DFT results

r²SCAN+rVV10 gives KLiSe [P4/nmm] a lowest optical phonon frequency of 93 cm^-1, a highest Γ-point phonon frequency including LO–TO splitting of 394 cm^-1 and a total width of the hyperbolic bands of 99 cm^-1. PBEsol with the coupling to phonons predicts that LiN [I-4m2] has a Sommerfeld constant γ of 1.13 mJ/(mol K²).